Computed values

At the a mean-field microkinetic model on rev-vdW-DF2 (worse than guessing on published processes) level, thermal ALD, film: TaSi2, starting surface: TaSi2(10-12), Si-terminated, pulse sequence: TaF5, SiH2I2 (doses: 10 Pa for 2 s then 100 Pa for 10 s, with 5 s purges) (remark: this model missed its lab check; some by-products' volatility is assumed; self-limited growth; the amount may depend on the film's assumed reach) shows a net Si loading per cycle at T = 300 °C of 16 atoms/nm², a net Ta loading per cycle at T = 300 °C of 8.1 atoms/nm², a net Si loading per cycle at T = 400 °C of 16 atoms/nm² and a net Ta loading per cycle at T = 400 °C of 7.8 atoms/nm². According to a mean-field microkinetic model on optB88-vdW//rev-vdW-DF2 (worse than guessing on published processes), the Ti(N(CH3)2)4/purge/SiH3N(CH3)2/purge sequence for thermal TiSi2 ALD on C54-TiSi2(111) with Si termination (doses: 10 Pa for 2 s then 100 Pa for 10 s, with 5 s purges) (remark: this model missed its lab check; growth from the precursor alone may be false; the model has no sink for the precursor's carbon, so any that stays limits growth; saturation is unsure, as dense layers rebuild the surface; no growth of TiSi2, with solid SiC favoured; that may be false, as this functional puts deposition too far uphill; the precursor alone deposits more if its residues can form a compound) has a net Si loading per cycle at T = 200 °C of 0.014 atoms/nm², a net Ti loading per cycle at T = 200 °C of 0.0068 atoms/nm², a net Si loading per cycle at T = 300 °C of 0.00 atoms/nm², a net Ti loading per cycle at T = 300 °C of 0.00 atoms/nm², a net Si loading per cycle at T = 400 °C of 0.00 atoms/nm² and a net Ti loading per cycle at T = 400 °C of 0.00 atoms/nm². According to a mean-field microkinetic model on RPBE//rev-vdW-DF2 (worse than guessing on published processes), thermal ALD, film: WSi2, starting surface: tetragonal WSi2(112), Si-terminated, pulse sequence: WBr5, SiH2I2 (doses: 10 Pa for 2 s then 100 Pa for 10 s, with 5 s purges) (remark: this model missed its lab check; growth from the precursor alone may be false; some by-products' volatility is assumed; saturation is unsure, as dense layers rebuild the surface; no growth of WSi2; that may be false, as this functional puts deposition too far uphill; not yet steady) has a net Si loading per cycle at T = 100 °C of -0.077 atoms/nm², a net W loading per cycle at T = 100 °C of 0.00 atoms/nm², a net Si loading per cycle at T = 200 °C of -0.049 atoms/nm² and a net W loading per cycle at T = 200 °C of -0.025 atoms/nm².